DFT results

1. MgFeGaO4 in Imma, orthorhombic: r2SCAN+U rms vibrational amplitude of magnesium along a single axis at T = 0 K 0.048 Å, rms vibrational amplitude of iron along a single axis at T = 0 K 0.038 Å, rms vibrational amplitude of gallium along a single axis at T = 0 K 0.036 Å, rms vibrational amplitude of oxygen along a single axis at T = 0 K 0.052 Å
2. SrMg5Sb4 in P-3m1, trigonal: r2SCAN+rVV10 rms vibrational amplitude of strontium along a single axis at T = 0 K 0.045 Å, rms vibrational amplitude of magnesium along a single axis at T = 0 K 0.065 Å, rms vibrational amplitude of antimony along a single axis at T = 0 K 0.041 Å
3. Cu2NiO4 in C2/c, monoclinic: r2SCAN+U rms vibrational amplitude of copper along a single axis at T = 0 K 0.036 Å, rms vibrational amplitude of nickel along a single axis at T = 0 K 0.043 Å, rms vibrational amplitude of oxygen along a single axis at T = 0 K 0.053 Å
4. ZrTe4 in P4/mcc, tetragonal: r2SCAN+rVV10 rms vibrational amplitude of zirconium along a single axis at T = 0 K 0.038 Å, rms vibrational amplitude of tellurium along a single axis at T = 0 K 0.039 Å
5. Rb2Zn3O4 in C2/c, monoclinic: r²SCAN rms vibrational amplitude of rubidium along a single axis at T = 0 K 0.048 Å, rms vibrational amplitude of zinc along a single axis at T = 0 K 0.043 Å, rms vibrational amplitude of oxygen along a single axis at T = 0 K 0.060 Å
6. YMnGaO5 in Pbam, orthorhombic: r2SCAN+U rms vibrational amplitude of yttrium along a single axis at T = 0 K 0.034 Å, rms vibrational amplitude of manganese along a single axis at T = 0 K 0.033 Å, rms vibrational amplitude of gallium along a single axis at T = 0 K 0.035 Å, rms vibrational amplitude of oxygen along a single axis at T = 0 K 0.052 Å
7. inverse weberite MnGaF5·2H2O: r2SCAN+U rms vibrational amplitude of manganese along a single axis at T = 0 K 0.047 Å, rms vibrational amplitude of gallium along a single axis at T = 0 K 0.038 Å, rms vibrational amplitude of oxygen along a single axis at T = 0 K 0.081 Å, rms vibrational amplitude of hydrogen along a single axis at T = 0 K 0.151 Å, rms vibrational amplitude of fluorine along a single axis at T = 0 K 0.066 Å
8. Ca2Cr2O5 in Ima2, orthorhombic: r2SCAN+U rms vibrational amplitude of calcium along a single axis at T = 0 K 0.048 Å, rms vibrational amplitude of chromium along a single axis at T = 0 K 0.038 Å, rms vibrational amplitude of oxygen along a single axis at T = 0 K 0.059 Å
9. Zr3Ni3Sb4 in I-43d, cubic: r²SCAN rms vibrational amplitude of zirconium along a single axis at T = 0 K 0.038 Å, rms vibrational amplitude of nickel along a single axis at T = 0 K 0.041 Å, rms vibrational amplitude of antimony along a single axis at T = 0 K 0.034 Å
10. CuMgCr4Se8 in F-43m, cubic: r²SCAN rms vibrational amplitude of copper along a single axis at T = 0 K 0.049 Å, rms vibrational amplitude of magnesium along a single axis at T = 0 K 0.057 Å, rms vibrational amplitude of chromium along a single axis at T = 0 K 0.044 Å, rms vibrational amplitude of selenium along a single axis at T = 0 K 0.041 Å
11. AgAlCr4S8 in F-43m, cubic: r²SCAN rms vibrational amplitude of silver along a single axis at T = 0 K 0.043 Å, rms vibrational amplitude of aluminum along a single axis at T = 0 K 0.050 Å, rms vibrational amplitude of chromium along a single axis at T = 0 K 0.042 Å, rms vibrational amplitude of sulfur along a single axis at T = 0 K 0.048 Å
12. CdAlSbTe in R3m: r2SCAN+rVV10 rms vibrational amplitude of cadmium along a single axis at T = 0 K 0.048 Å, rms vibrational amplitude of aluminum along a single axis at T = 0 K 0.055 Å, rms vibrational amplitude of antimony along a single axis at T = 0 K 0.040 Å, rms vibrational amplitude of tellurium along a single axis at T = 0 K 0.042 Å
13. SrAl4Sb2O12 in I4/m, tetragonal: r²SCAN rms vibrational amplitude of strontium along a single axis at T = 0 K 0.049 Å, rms vibrational amplitude of aluminum along a single axis at T = 0 K 0.042 Å, rms vibrational amplitude of antimony along a single axis at T = 0 K 0.028 Å, rms vibrational amplitude of oxygen along a single axis at T = 0 K 0.050 Å
14. Y2NiB4O10 in P21/c, monoclinic: r2SCAN+U rms vibrational amplitude of yttrium along a single axis at T = 0 K 0.033 Å, rms vibrational amplitude of nickel along a single axis at T = 0 K 0.037 Å, rms vibrational amplitude of boron along a single axis at T = 0 K 0.048 Å, rms vibrational amplitude of oxygen along a single axis at T = 0 K 0.049 Å
15. MgNiCo3O8 in R-3m: r2SCAN+U rms vibrational amplitude of magnesium along a single axis at T = 0 K 0.050 Å, rms vibrational amplitude of nickel along a single axis at T = 0 K 0.039 Å, rms vibrational amplitude of cobalt along a single axis at T = 0 K 0.034 Å, rms vibrational amplitude of oxygen along a single axis at T = 0 K 0.052 Å
16. MgZn2CrN4 in Pmn21, orthorhombic: r²SCAN rms vibrational amplitude of magnesium along a single axis at T = 0 K 0.052 Å, rms vibrational amplitude of zinc along a single axis at T = 0 K 0.042 Å, rms vibrational amplitude of chromium along a single axis at T = 0 K 0.034 Å, rms vibrational amplitude of nitrogen along a single axis at T = 0 K 0.053 Å